DFT results

## SnSiGe2O8 (P-1), -0.5% biaxial strain in the (001) plane
BLYP results
volume: 10.2 Å³ per atom